Computed values

near-interface V_O in a HfO2/SiO2/Si(110) heterostructure, 2.2 Å into the amorphous SiO2 from interface 2, the first interface of SiO2 with HfO2, at a site bonded to 1 Hf + 1 Si; hybrid DFT (HSE06) (remark: one site in one model; one charge is only metastable; this method missed its lab check; includes rebonding); vertical (Franck–Condon) transition level from charge state +2 to +1, above E_V of Si 1.09 eV; E_relax after vertical transition (+2 → +1) 2.05 eV; mass-weighted structural difference between the equilibrium geometries in charge states +2 and +1 6.3 amu^½ Å
near-interfacial V_Si center in a SiO2-on-Si(110) stack, 4.7 Å from interface 1 into the Si, bonded to 4 Si atoms; hybrid DFT (HSE06) (remark: one site in one model; this method missed its lab check; includes rebonding); vertical (Franck–Condon) transition level from charge state -1 to -2, above E_V of Si 1.37 eV; E_relax after vertical transition (-1 → -2) 0.34 eV; vertical (Franck–Condon) transition level from charge state -2 to -1, above E_V of Si 0.68 eV; E_relax after vertical transition (-2 → -1) 0.35 eV; mass-weighted structural difference between the equilibrium geometries in charge states -1 and -2 7.5 amu^½ Å
interstitial H near the interfaces of the Hf0.5Zr0.5O2/SiO2 stack on Si(001), 0.3 Å into the amorphous SiO2 from interface 4, the lower (001) face of Si against SiO2, bonded to 1 O at charge +1, bonded to 1 Si at charge -1; hybrid DFT (HSE06) (remark: one site in one model; one charge is only metastable; its depth differs with its charge; this method missed its lab check; includes rebonding); vertical (Franck–Condon) transition level from charge state 0 to -1, above E_V of Si 0.75 eV; E_relax after vertical transition (0 → -1) 1.02 eV; mass-weighted structural difference between the equilibrium geometries in charge states 0 and -1 11.9 amu^½ Å
H_i close to the Si(001)–Si3N4 boundary, 0.3 Å into the Si from interface 2, bonded to 1 N at charge +1, bonded to 1 N at charge -1; hybrid DFT (HSE06) (remark: one site in one model; one charge is only metastable; the H stays a proton, with its electrons on the stack's own atoms; this method missed its lab check); vertical (Franck–Condon) transition level from charge state -1 to 0, above E_V of Si 0.30 eV; E_relax after vertical transition (-1 → 0) 0.89 eV; mass-weighted structural difference between the equilibrium geometries in charge states 0 and -1 2.8 amu^½ Å
Si2N2O/Si(001) interface with a nearby nitrogen vacancy, 0.4 Å from interface 2 into the Si, bonded to 3 Si atoms; hybrid DFT (HSE06) (remark: one site in one model; a metastable level; this method missed its lab check); vertical (Franck–Condon) transition level from charge state 0 to -1, above E_V of Si 1.36 eV; E_relax after vertical transition (0 → -1) 0.32 eV; vertical (Franck–Condon) transition level from charge state -1 to 0, above E_V of Si 0.81 eV; E_relax after vertical transition (-1 → 0) 0.23 eV; mass-weighted structural difference between the equilibrium geometries in charge states 0 and -1 1.9 amu^½ Å
HfO2/Si(001) interface with a nearby oxygen vacancy, in amorphous HfO2, 3.8 Å from interface 1 (HfO2 on the top Si(001) surface), site bonded to 4 Hf; hybrid DFT (HSE06) (remark: one site in one model; one charge is only metastable; this method missed its lab check); vertical (Franck–Condon) transition level from charge state 0 to +1, above E_V of Si 0.62 eV; E_relax after vertical transition (0 → +1) 1.19 eV; mass-weighted structural difference between the equilibrium geometries in charge states +1 and 0 5.1 amu^½ Å
•Si≡Si_3 centre near the interface of Si(001)/SiO2/ZrO2, 0.7 Å into the silicon from its lower (001) interface with SiO2 (interface 4); hybrid DFT (HSE06) (remark: one site in one model; one charge is only metastable; this method failed its lab check); vertical (Franck–Condon) transition level from charge state +1 to 0, above E_V of Si 0.28 eV; E_relax after vertical transition (+1 → 0) 0.34 eV; mass-weighted structural difference between the equilibrium geometries in charge states +1 and 0 2.9 amu^½ Å
H_i close to the Si(001)–Si4O5N2 boundary, 5.5 Å into the Si from interface 1, bonded to 2 Si at charge +1, bonded to 1 Si at charge -1; hybrid DFT (HSE06) (remark: one site in one model; a metastable level; its depth differs with its charge; this method missed its lab check; includes rebonding); vertical (Franck–Condon) transition level from charge state -1 to 0, above E_V of Si 0.43 eV; E_relax after vertical transition (-1 → 0) 0.33 eV; mass-weighted structural difference between the equilibrium geometries in charge states 0 and -1 4.9 amu^½ Å